DFT results

r2SCAN+rVV10 run on Hf(NEtMe)4 adsorbed on bare rutile SnO2(110), coverage 0.58 per nm², intact (remark: partly dissociated, with a bond stretched by over 18%; at best metastable, as a reacted form is lower in r2SCAN+rVV10) finished: d_min(Hf_ads-O_surf) = 2.10 Å, d_min(N_ads-Sn_surf) = 2.25 Å, largest change in Hf-N bond length on adsorption = 0.465 Å, largest change in C-H bond length on adsorption = 0.097 Å, largest change in C-N bond length on adsorption = -0.056 Å
r2SCAN+rVV10 run on HfCp(NMe2)3 adsorbed on Ge(100)-(2×1), with one OH and one H on each dimer, and every OH on the same side of the row, coverage 0.78 per nm², intact (remark: partly dissociated, with a bond stretched by over 18%; at best metastable, as a reacted form is lower in r2SCAN+rVV10) finished: d_min(Hf_ads-O_surf) = 2.20 Å, d_min(N_ads-Ge_surf) = 2.01 Å, largest change in Hf-N bond length on adsorption = 0.385 Å, largest change in Hf-C bond length on adsorption = -0.053 Å, largest change in C-N bond length on adsorption = 0.030 Å